DFT results

Task: estimate the rev-vdW-DF2 result for the band of the rock of CH3 bonded to C (mixed with the rock of CH3 bonded to N; one mode per cell) at the reacting site after the step N-Hf(NH2)(NEtMe)2* + NH3 → N-Hf(NH2)2(NEtMe)* + HNEtMe (earlier: Hf(NEtMe)4 binds at N-H and loses NEtMe as HNEtMe, then NH3 replaces the grafted group's NEtMe with NH2, releasing HNEtMe) on β-Si$_{3}$N$_{4}$(0001) surface terminated with 6.0 NH$_{2}$ and 6.0 NH per nm² (1.5 nm² cell) (remark: not checked against measurements; the product may have lower forms).
Answer: infrared intensity I$_{⊥}$ (per cell, field perpendicular to the surface plane) 0.1 km/mol

Q: What does DFT-PBEsol give for the band of the Si-O stretch of OH bonded to Si (mixed with the motion of the slab's own bonds; the higher in wavenumber of 2 such; one mode per cell) at the reacting site after the step O-HfI3* + H2S → O-HfI2(SH)* + HI (earlier: HfI4 binds at O-H and loses I as HI) on α-cristobalite SiO$_{2}$(101) surface with 4.9 single silanol groups per nm² (1.6 nm² cell) (remark: not checked against measurements; the product may have lower forms)?
A: The infrared intensity I$_{⊥}$ (per cell, field perpendicular to the surface plane) is 0.2 km/mol.

Task: estimate the DFT-PBEsol result for the band of the O-H stretch of hydrogen-bonded OH bonded to two Al (the lower in wavenumber of 2 such; 2 modes per cell) at the reacting site before the step O-SiMe3* + TiCl4 → O-TiCl3* + SiMe3Cl (earlier: SiMe3(NMe2) binds at O-H and loses NMe2 as HNMe2) on hydroxyl-covered (0001) face of alpha-Al$_{2}$O$_{3}$ with 15.3 bridged OH groups/nm² (1.4 nm² cell) (remark: not checked against measurements).
Answer: infrared intensity I$_{⊥}$ (per cell, field perpendicular to the surface plane) 2.5 km/mol

Task: estimate the rev-vdW-DF2 result for the band of the rock of CH3 bonded to N (mixed with the antisymmetric deformation of CH3 bonded to N; the highest in wavenumber of 3 such; 4 modes per cell) at the reacting site after the step Ti(NMe2)4 → Ti(NMe2)3* + NMe2* on clean Ir(111) (1.0 nm² cell) (remark: not checked against measurements; the product may have lower forms).
Answer: infrared intensity I$_{⊥}$ (per cell, field perpendicular to the surface plane) 6.9 km/mol

Q: What does rev-vdW-DF2 give for the band of the bend of OH bonded to Ga (one mode per cell) at the reacting site after the step O-SiH2(NHtBu)* + H2O → O-SiH2(OH)* + tBuNH2 (earlier: SiH2(NHtBu)2 binds at O-H and loses NHtBu as tBuNH2) on amorphous InGaZnO4 with 6.9 OH per nm² (1.2 nm² cell) (remark: not checked against measurements; one small patch, and a learned potential made the glass; the product may have lower forms)?
A: The infrared intensity I$_{⊥}$ (per cell, field perpendicular to the surface plane) is 9.4 km/mol.

Q: What does r²SCAN+rVV10 give for the band of the bend of SiH bonded to three Si (4 modes per cell) at the reacting site after the step SiH2Cl2(g) → SiH2Cl* + Cl* (at two bonded surface atoms (bare Si and bare Ge)) on Si(110) with adsorbed H covering the rest of the surface (1.3 nm² cell) (remark: not checked against measurements; the product may have lower forms)?
A: The infrared intensity I$_{⊥}$ (per cell, field perpendicular to the surface plane) is 1.5 km/mol.

Q: What does r²SCAN+rVV10 give for the band of the umbrella of CH3 bonded to C (mixed with the antisymmetric deformation of CH3 bonded to C; the higher in wavenumber of 2 such; one mode per cell) at the reacting site after the step ZnEt2 → ZnEt* + Et* on clean Mo(110) (1.1 nm² cell) (remark: not checked against measurements; the product may have lower forms)?
A: The infrared intensity I$_{⊥}$ (per cell, field perpendicular to the surface plane) is 2.3 km/mol.

Q: What does r²SCAN+rVV10 give for the band of the Ni-C stretch of C bonded to Ni and O (one mode per cell) at the reacting site after the step Ni(CO)4 → Ni(CO)3* + CO* on clean Ru(0001) (1.0 nm² cell) (remark: not checked against measurements; the product may have lower forms)?
A: The infrared intensity I$_{⊥}$ (per cell, field perpendicular to the surface plane) is 4.9 km/mol.